First-principles data

mBEEF run on VTa2Si2 (space group P4/mbm, tetragonal) finished: DOS within ~0.4 eV of E_F = 0.565 states/eV per atom
DFT (PBEsol) run on SrPtGa6 (space group P4/mmm, tetragonal) finished: DOS within ~0.4 eV of E_F = 0.292 states/eV per atom
WC run on La3Cu (space group Pnma, orthorhombic), Lu(La) (15-fold site), 1 out of 24 finished: DOS within ~0.4 eV of E_F = 1.323 states/eV per atom
hybrid DFT (HSE06) run on HfCoSi (space group P4/nmm, tetragonal) finished: DOS within ~0.4 eV of E_F = 0.417 states/eV per atom
DFT (r2SCAN) run on HfTiMnRh (space group P4mm, tetragonal), neutral Hf(Ti), 32-atom supercell finished: DOS within ~0.4 eV of E_F = 0.330 states/eV per atom
DFT (r2SCAN) run on Ca2Rh3As (space group R-3m), neutral As-on-Rh antisite, 24-atom cell finished: DOS within ~0.4 eV of E_F = 0.456 states/eV per atom
hybrid DFT (HSE06) run on W2Re2SSe7 (space group P1, triclinic), neutral V(Se) (site 6 of 7), 24-atom supercell finished: DOS within ~0.4 eV of E_F = 0.197 states/eV per atom
DFT (r2SCAN) run on Zr5P2Se4 (space group C2/m) finished: DOS within ~0.4 eV of E_F = 0.327 states/eV per atom
DFT (r2SCAN) run on La3AgAl3Ge2 (space group P31m, trigonal) finished: DOS within ~0.4 eV of E_F = 0.429 states/eV per atom
MS-B86bl run on ordered Mg0.25Zn0.75Pt (space group I4/mmm, tetragonal), Cd(Zn) (next to 4 Mg and 8 Pt), 1 out of 15 finished: DOS within ~0.4 eV of E_F = 0.231 states/eV per atom
DFT (PBEsol) run on Sn5HgSe6 (space group C2/m, monoclinic), Pb(Sn) (site 1 of 3), 1 out of 15 finished: DOS within ~0.4 eV of E_F = 0.300 states/eV per atom
DFT-LDA run on CoPt5Ni4 (space group P4/mmm), Zn substituting for Pt (site 2 of 3), 20% Zn finished: DOS within ~0.4 eV of E_F = 1.363 states/eV per atom, near-E_F spin polarization = -21.06 %, net spin magnetic moment per cell = 4.078 μ_B, maximum local spin moment = 1.777 μ_B
vdW-DF2 run on Ba2MgPd4Sb3 (space group P-4m2, tetragonal), neutral V(Pd) (site 1 of 3), 40-atom supercell finished: DOS within ~0.4 eV of E_F = 0.489 states/eV per atom
DFT (r2SCAN) run on GdIn (space group R-3m) finished: DOS within ~0.4 eV of E_F = 0.685 states/eV per atom, near-E_F spin polarization = 21.20 %, maximum local spin moment = 6.944 μ_B
DFT (r2SCAN) run on CuAl2O4 (space group I41/amd), Se substituting for Cu, 1 in 4 finished: DOS within ~0.4 eV of E_F = 0.272 states/eV per atom, near-E_F spin polarization = -79.13 %, net spin magnetic moment per cell = 1 μ_B, maximum local spin moment = 0.312 μ_B
BEEF-vdW run on MgV2O4 (space group Imma, orthorhombic), Al(Mg), 1 out of 4 finished: DOS within ~0.4 eV of E_F = 0.361 states/eV per atom, near-E_F spin polarization = 97.07 %, net spin magnetic moment per cell = 17 μ_B, maximum local spin moment = 2.095 μ_B
DFT (r2SCAN) run on Hf5TaRu6 (space group Immm, orthorhombic) finished: DOS within ~0.4 eV of E_F = 0.437 states/eV per atom
rMS-RPBEl run on Nb2MoRu (space group Fm-3m, cubic), Pb(Mo), 1 out of 8 finished: DOS within ~0.4 eV of E_F = 0.597 states/eV per atom
r²SCAN+D3(BJ) run on Hf3ZrS7Te (space group P3m1, trigonal), Y(Zr), 1 out of 4 finished: DOS within ~0.4 eV of E_F = 0.107 states/eV per atom
optB88-vdW run on Mo3Ge4Si2 (space group C2/m, monoclinic) finished: DOS within ~0.4 eV of E_F = 0.204 states/eV per atom
DFT (r2SCAN) run on Ta2MoCo9 (space group P-3m1) finished: DOS within ~0.4 eV of E_F = 0.789 states/eV per atom
HSE03 run on TaW4Mo (space group P21/m), neutral W vacancy (next to 3 Mo and 5 W), 24-atom cell finished: DOS within ~0.4 eV of E_F = 0.506 states/eV per atom
optB88-vdW run on Ir2Si (space group Pnma, orthorhombic), Pt(Ir) (site 1 of 2), 1 out of 16 finished: DOS within ~0.4 eV of E_F = 0.507 states/eV per atom
DFT (r2SCAN) run on SrNi2Ga9 (space group P6/mmm, hexagonal) finished: DOS within ~0.4 eV of E_F = 0.319 states/eV per atom